polar orthorhombic (Pca21) Hf0.5Zr0.5O2 with Ti on 6.25% of the cation sites ((001) film at +2% biaxial strain, one quasi-random Hf15Zr15Ti2O64 cell, single domain, axis 1 the long one and 3 along the polarization as counted from fluorite) was studied in r2SCAN+rVV10 (remark: not checked against measurements), where its elastic constant C$_{44}$ equals 83 GPa, its elastic constant C$_{55}$ equals 60 GPa and its elastic constant C$_{66}$ equals 100 GPa.
orthorhombic Pca2_1 ZrO$_{2}$:La (6.25% of cation sites) with compensating vacancies on 1.56% and additional uncompensated vacancies on 1.56% of the O sites (zero stress, single Zr$_{30}$La$_{2}$O$_{62}$ SQS, single domain, axis 1 ∥ long axis, axis 3 ∥ P (fluorite reference)) was studied in DFT (PBEsol) (remark: not checked against measurements; the gap is narrow, which makes responses unsure), where its elastic constant C$_{44}$ equals 77 GPa, its elastic constant C$_{55}$ equals 72 GPa and its elastic constant C$_{66}$ equals 101 GPa.
polar orthorhombic (Pca21) HfO2 with Gd on 6.25% of the cation sites, Si on 3.12% of the cation sites and compensating vacancies on 1.56% of the O sites (stress-free, one quasi-random Hf29Gd2SiO63 cell, single domain, axis 1 the long one and 3 along the polarization as counted from fluorite) was studied in DFT (PBEsol) (remark: not checked against measurements), where its elastic constant C$_{44}$ equals 73 GPa, its elastic constant C$_{55}$ equals 70 GPa and its elastic constant C$_{66}$ equals 109 GPa.
polar orthorhombic (Pca21) ZrO2 with Ce on 3.12% of the cation sites (stress-free, one quasi-random Zr31CeO64 cell, single domain, axis 1 the long one and 3 along the polarization as counted from fluorite) was studied in r2SCAN+rVV10 (remark: not checked against measurements), where its elastic constant C$_{44}$ equals 87 GPa, its elastic constant C$_{55}$ equals 88 GPa and its elastic constant C$_{66}$ equals 123 GPa.
polar orthorhombic HfO$_{2}$ (S.G. 29, Pca21), 1.56% O site vacancies, uncompensated (monodomain (111) film under 0% biaxial epitaxial strain, Hf$_{32}$O$_{63}$ cell, long axis along 1, polarization (relative to fluorite) along 3) was studied in r2SCAN meta-GGA (remark: not checked against measurements), where its elastic constant C$_{44}$ equals 97 GPa, its elastic constant C$_{55}$ equals 94 GPa and its elastic constant C$_{66}$ equals 137 GPa.
Within r2SCAN meta-GGA, lutetium-doped ZrO$_{2}$ in the polar Pca2_1 phase, Lu on 6.25% of cation sites with compensating V_O on 1.56% of O sites (one Zr$_{30}$Lu$_{2}$O$_{63}$ quasi-random supercell as a single-domain (111) film, equibiaxial strain of -2%, Voigt axes set with 1 on the long axis and 3 on the polarization vector counted from the fluorite structure) (remark: not checked against measurements) is found to have an elastic constant C$_{44}$ of 82 GPa, an elastic constant C$_{55}$ of 81 GPa and an elastic constant C$_{66}$ of 116 GPa.
polar o-HfO$_{2}$ co-doped on the cation sublattice with Gd (3.12%) and Ta (3.12%) (zero stress, single Hf$_{30}$GdTaO$_{64}$ SQS, single domain, axis 1 ∥ long axis, axis 3 ∥ P (fluorite reference)) was studied in r2SCAN+rVV10 (remark: not checked against measurements), where its elastic constant C$_{44}$ equals 97 GPa, its elastic constant C$_{55}$ equals 97 GPa and its elastic constant C$_{66}$ equals 139 GPa.
gallium-doped Hf$_{0.5}$Zr$_{0.5}$O$_{2}$ in the polar Pca2_1 phase, Ga on 6.25% of cation sites with compensating V_O on 1.56% of O sites (one Hf$_{15}$Zr$_{15}$Ga$_{2}$O$_{63}$ quasi-random supercell as a single-domain (111) film, equibiaxial strain of -1%, Voigt axes set with 1 on the long axis and 3 on the polarization vector counted from the fluorite structure) was studied in r2SCAN meta-GGA (remark: not checked against measurements), where its elastic constant C$_{44}$ equals 75 GPa, its elastic constant C$_{55}$ equals 53 GPa and its elastic constant C$_{66}$ equals 97 GPa.
Pca21-phase ZrO$_{2}$ doped with 6.25% La and 3.12% Ti (cation-site basis) and containing 1.56% compensating O vacancies (O-site basis) (zero stress, single Zr$_{29}$La$_{2}$TiO$_{63}$ SQS, single domain, axis 1 ∥ long axis, axis 3 ∥ P (fluorite reference)) was studied in r2SCAN meta-GGA (remark: not checked against measurements), where its elastic constant C$_{44}$ equals 76 GPa, its elastic constant C$_{55}$ equals 60 GPa and its elastic constant C$_{66}$ equals 96 GPa.
Within r2SCAN+rVV10, magnesium-doped Hf$_{0.5}$Zr$_{0.5}$O$_{2}$ in the polar Pca2_1 phase, Mg on 3.12% of cation sites with compensating V_O on 1.56% of O sites (one Zr$_{16}$Hf$_{15}$MgO$_{63}$ quasi-random supercell as a single-domain (001) film, equibiaxial strain of +1%, Voigt axes set with 1 on the long axis and 3 on the polarization vector counted from the fluorite structure) (remark: not checked against measurements) is found to have an elastic constant C$_{44}$ of 84 GPa, an elastic constant C$_{55}$ of 77 GPa and an elastic constant C$_{66}$ of 112 GPa.
Within HSE06 hybrid DFT, polar orthorhombic (Pca21) ZrO2 with Mg on 3.12% of the cation sites and W on 3.12% of the cation sites (stress-free, one quasi-random Zr30MgWO64 cell, single domain, axis 1 the long one and 3 along the polarization as counted from fluorite) (remark: not checked against measurements) is found to have an elastic constant C$_{44}$ of 85 GPa, an elastic constant C$_{55}$ of 74 GPa and an elastic constant C$_{66}$ of 113 GPa.
Within DFT (PBEsol), aluminum-doped HfO$_{2}$ in the polar Pca2_1 phase, Al on 18.8% of cation sites with compensating V_O on 4.69% of O sites (zero stress, single Hf$_{26}$Al$_{6}$O$_{61}$ SQS, single domain, axis 1 ∥ long axis, axis 3 ∥ P (fluorite reference)) (remark: not checked against measurements; the polar phase is strongly distorted) is found to have an elastic constant C$_{44}$ of 56 GPa, an elastic constant C$_{55}$ of 18 GPa and an elastic constant C$_{66}$ of 80 GPa.
polar o-ZrO$_{2}$ co-doped on the cation sublattice with Al (6.25%) and W (3.12%) (zero stress, single Zr$_{29}$Al$_{2}$WO$_{64}$ SQS, single domain, axis 1 ∥ long axis, axis 3 ∥ P (fluorite reference)) was studied in DFT-LDA (remark: not checked against measurements), where its elastic constant C$_{44}$ equals 80 GPa, its elastic constant C$_{55}$ equals 80 GPa and its elastic constant C$_{66}$ equals 116 GPa.
scandium-doped Hf$_{0.75}$Zr$_{0.25}$O$_{2}$ in the polar Pca2_1 phase, Sc on 6.25% of cation sites with compensating V_O on 1.56% of O sites (zero stress, single Hf$_{23}$Zr$_{7}$Sc$_{2}$O$_{63}$ SQS, single domain, axis 1 ∥ long axis, axis 3 ∥ P (fluorite reference)) was studied in HSE06 hybrid DFT (remark: not checked against measurements), where its elastic constant C$_{44}$ equals 90 GPa, its elastic constant C$_{55}$ equals 82 GPa and its elastic constant C$_{66}$ equals 121 GPa.
europium-doped Hf$_{0.5}$Zr$_{0.5}$O$_{2}$ in the polar Pca2_1 phase, Eu on 6.25% of cation sites with compensating V_O on 1.56% of O sites (zero stress, single Hf$_{15}$Zr$_{15}$Eu$_{2}$O$_{63}$ SQS, single domain, axis 1 ∥ long axis, axis 3 ∥ P (fluorite reference)) was studied in DFT (PBEsol) (remark: not checked against measurements), where its elastic constant C$_{44}$ equals 81 GPa, its elastic constant C$_{55}$ equals 76 GPa and its elastic constant C$_{66}$ equals 111 GPa.
Within r2SCAN+rVV10, yttrium-doped Hf$_{0.5}$Zr$_{0.5}$O$_{2}$ in the polar Pca2_1 phase, Y on 6.25% of cation sites with compensating V_O on 1.56% of O sites (one Hf$_{15}$Zr$_{15}$Y$_{2}$O$_{63}$ quasi-random supercell as a single-domain (111) film, equibiaxial strain of -1%, Voigt axes set with 1 on the long axis and 3 on the polarization vector counted from the fluorite structure) (remark: not checked against measurements) is found to have an elastic constant C$_{44}$ of 88 GPa, an elastic constant C$_{55}$ of 87 GPa and an elastic constant C$_{66}$ of 123 GPa.